Computed values

MeOH adsorbed on InP(100)-(2×2), ending in P dimers with one H each, coverage 0.72 per nm², intact
functional: r2SCAN+rVV10
shortest nonbonded distance from adsorbate O to surface In: 2.85 Å
largest change in C-O bond length on adsorption: 0.011 Å
largest change in O-H bond length on adsorption: 0.006 Å
largest change in C-H bond length on adsorption: -0.003 Å